First-principles data

r2SCAN+rVV10 with HSE06 band edges predicts that a WSi2N4/InSe heterobilayer (remark: this method failed a lab check: barrier for holes) has an E_v(InSe) - E_v(WSi2N4) of -0.747 eV. r2SCAN+rVV10 with HSE06 band edges predicts that a PtSe2/ZrNI heterobilayer (remark: this method failed a lab check: barrier for holes) has an E_v(ZrNI) - E_v(PtSe2) of 0.404 eV.